Relaxed structures from a DFT study of a free-standing (001) film of 2 cation layers cut from tetragonal (P42/nmc) Hf0.5Zr0.5O2; indexed on a 3.6 × 3.6 × 5.2 Å cell, Hf and Zr in alternate planes, with 2 H2O taken up on each face per 26 Å² cell

They can include metastable forms, forms that only their symmetry keeps from distorting, and reference structures, such as a clean host or a free molecule. Many lattices were held, and may come from another functional. Learned potentials proposed many of the starting structures, and made any amorphous part.

A film (8 H, 2 Hf, 12 O and 2 Zr atoms), relaxed in r2SCAN+rVV10:
24
Lattice="5.0628 0 0 0 5.0632 0 0 0 21.4" pbc="T T F"
H 3.953 1.299 6.996
H 1.338 3.831 7.215
H 4.96 0.191 7.709
O 4.25 0.947 7.839
O 0.895 4.203 7.983
O 1.653 1.652 8.411
H 2.37 2.354 8.395
O 3.474 3.492 8.479
Hf 5.035 2.597 9.396
Zr 2.513 4.985 9.427
O 3.827 1.239 10.385
O 1.232 3.775 10.487
O 1.235 1.243 10.918
O 3.824 3.772 11.017
Hf 5.036 0.065 12.006
Zr 2.514 2.453 11.978
O 3.475 0.959 12.924
O 1.653 4.184 12.995
H 2.37 4.885 13.009
O 0.894 1.671 13.42
O 4.25 3.477 13.562
H 4.96 2.721 13.692
H 1.334 1.299 14.189
H 3.955 3.832 14.404

A film (8 H, 2 Hf, 12 O and 2 Zr atoms), relaxed in r2SCAN+rVV10:
24
Lattice="5.0628 0 0 0 5.0632 0 0 0 21.2" pbc="T T F"
H 3.73 1.348 6.984
H 1.309 4.048 7.283
H 4.857 0.332 7.696
O 4.119 1.071 7.818
O 0.788 4.396 8.015
H 2.239 2.498 8.325
O 3.323 3.61 8.261
O 1.529 1.787 8.393
Hf 4.869 2.774 9.231
Zr 2.466 0.049 9.41
O 3.816 1.468 10.347
O 1.225 3.608 10.519
O 3.769 4.029 10.73
O 1.39 1.017 10.944
Zr 2.618 2.466 11.828
Hf 0.166 4.87 12.024
O 3.529 0.757 12.945
O 4.312 3.223 13.023
O 1.754 3.98 13.05
H 2.457 4.669 13.179
O 0.968 1.407 13.372
H 5.002 2.588 13.351
H 3.861 1.113 13.776
H 1.354 1.164 14.216

A film (8 H, 2 Hf, 12 O and 2 Zr atoms), relaxed in r2SCAN+rVV10:
24
Lattice="5.0628 0 0 0 5.0632 0 0 0 21" pbc="T T F"
H 3.725 1.273 7.014
H 3.871 3.824 7.234
H 2.315 2.693 7.778
H 0.245 0.196 7.949
O 3.471 1.63 7.868
O 1.675 3.404 8.041
O 0.919 0.901 8.121
O 4.179 4.15 8.085
Hf 0.053 2.519 9.158
Zr 2.481 5.046 9.249
O 3.943 1.227 10.289
O 1.03 3.893 10.36
O 1.371 1.328 10.631
O 3.64 3.79 10.59
Hf 4.997 0.032 11.697
Zr 2.586 2.518 11.803
O 3.441 0.975 12.755
O 1.66 4.231 12.809
H 2.376 4.941 12.833
O 4.263 3.502 13.085
O 0.842 1.704 13.165
H 0.118 2.475 13.322
H 3.911 3.937 13.867
H 1.168 1.322 13.986

A film (8 H, 2 Hf, 12 O and 2 Zr atoms), relaxed in r2SCAN+rVV10:
24
Lattice="5.0628 0 0 0 5.0632 0 0 0 21" pbc="T T F"
H 1.243 3.864 7.016
H 3.757 3.727 7.227
H 4.886 0.225 7.766
H 2.322 2.287 7.942
O 0.884 4.124 7.867
O 4.174 0.864 8.023
O 1.616 1.615 8.12
O 3.427 3.42 8.076
Zr 2.536 0.049 9.24
Hf 5.057 2.48 9.154
O 3.674 1.5 10.34
O 1.291 3.656 10.292
O 1.165 1.15 10.622
O 3.815 3.963 10.576
Zr 2.491 2.591 11.699
Hf 0.019 4.992 11.799
H 2.676 0.135 12.827
O 3.401 0.837 12.799
O 1.568 4.147 12.76
O 4.133 3.329 13.078
O 0.818 1.644 13.162
H 0.056 2.389 13.315
H 3.707 3.69 13.861
H 1.179 1.299 13.984
